WSi2 [I4/mmm], Bi migration by the vacancy mechanism, on Si's site, paired with a vacancy of Si
functional: optB86b-vdW on r2SCAN geometries
remark: not checked against measurements; activation energies built on it missed their lab check
in-plane migration barrier, (001) plane: 1.07 eV
upper limit on the migration energy for diffusion in all three dimensions: 1.86 eV
maximum saddle-point energy of the dopant-moving jumps, with the lowest dopant–vacancy pair as zero: 0.50 eV